We ran PET-OMat-S (machine-learned potential) on Hg₄SeSnTe₄ [Imm2] (remark: without LO-TO splitting) and found that its highest Γ-point phonon frequency is 131 1/cm.
We ran PET-OMat-S (machine-learned potential) on Ba₂CdZn [Imm2] (remark: without LO-TO splitting) and found that its highest Γ-point phonon frequency is 113 1/cm.
We ran SevenNet-0+D3(BJ) (machine-learned potential) on C₁₀H₈BrNO₂S [P-1] (remark: doubtful: it relaxed to a cell whose proportions differ from the given one's by over 8%; without LO-TO splitting) and found that its highest Γ-point phonon frequency is 3296 1/cm.
We ran optB86b-vdW on RuNiAl2 [P4/mmm] (remark: without LO-TO splitting) and found that its highest Γ-point phonon frequency is 381 1/cm.
When an ultrathin sheet of GeSeTe (-0.5% equibiaxial in-plane strain) is calculated with PBEsol (remark: without LO-TO splitting), the highest Γ-point phonon frequency is 255 1/cm.
We ran PBEsol on GePt₄Te₅ [R-3m] (remark: without LO-TO splitting) and found that its highest Γ-point phonon frequency is 147 1/cm.
When AuIn₂Ni₂Pd [Cmmm] is calculated with PET-OMat-S (machine-learned potential) (remark: without LO-TO splitting), the highest Γ-point phonon frequency is 225 1/cm.
When Ca₂LuO₆W [C2/m] is calculated with PET-OMAD-S (machine-learned potential) (remark: without LO-TO splitting), the highest Γ-point phonon frequency is 752 1/cm.
We ran HSE06 on AlAuB₂V₄ [P-6m2] (remark: without LO-TO splitting) and found that its highest Γ-point phonon frequency is 708 1/cm.
When SrNi2Ga2 [Fddd] is calculated with MACE-MPA-0 (machine-learned potential) (remark: without LO-TO splitting), the highest Γ-point phonon frequency is 231 1/cm.
We ran PBEsol on Nb₅W₄ [P-3m1] (remark: without LO-TO splitting) and found that its highest Γ-point phonon frequency is 246 1/cm.
When LaPSZn [R-3m] is calculated with PET-MAD-S 1.6 (machine-learned potential) (remark: without LO-TO splitting), the highest Γ-point phonon frequency is 284 1/cm.
We ran MACE-MPA-0 (machine-learned potential) on Ag₂Co₄TaTi [P-4m2] (remark: without LO-TO splitting) and found that its highest Γ-point phonon frequency is 256 1/cm.
When NbNi4Co [F-43m] is calculated with PET-OMat-S (machine-learned potential) (remark: without LO-TO splitting), the highest Γ-point phonon frequency is 438 1/cm.
When Hg₄S₃Te₃Zn₂ [P3m1] is calculated with SOGGA (remark: without LO-TO splitting), the highest Γ-point phonon frequency is 314 1/cm.
We ran PBEsol on Mg3CdF8 [Cmmm] (+3% biaxial strain in the (100) plane) (remark: without LO-TO splitting) and found that its highest Γ-point phonon frequency is 488 1/cm.
We ran SevenNet-l3i5 (machine-learned potential) on BiIn₂LaO₆ [P-6m2] (remark: without LO-TO splitting) and found that its highest Γ-point phonon frequency is 570 1/cm.
When CaP₂Se₃SrTe₃ [P1] is calculated with PET-MAD-S 1.6+D3(BJ) (machine-learned potential) (remark: without LO-TO splitting), the highest Γ-point phonon frequency is 446 1/cm.
When Cu₂NiSn [P4/mmm] (-1.5% uniaxial strain parallel to [110]) is calculated with PBEsol (remark: without LO-TO splitting), the highest Γ-point phonon frequency is 238 1/cm.
We ran HSE06 on Hf2Mn [I4/mmm] (remark: without LO-TO splitting) and found that its highest Γ-point phonon frequency is 225 1/cm.
We ran MACE-MPA-0 (machine-learned potential) on As₅Ga₃In₃P [R3] (remark: without LO-TO splitting) and found that its highest Γ-point phonon frequency is 295 1/cm.
When CsTlLi2Br4 [I-42m] is calculated with HSE06 (remark: without LO-TO splitting), the highest Γ-point phonon frequency is 235 1/cm.
We ran SevenNet-0 (machine-learned potential) on AsBiPd₁₂Y₂ [I4/mmm] (remark: without LO-TO splitting) and found that its highest Γ-point phonon frequency is 174 1/cm.
When Au₂CuIn [I4/mmm] is calculated with PBEsol (remark: without LO-TO splitting), the highest Γ-point phonon frequency is 163 1/cm.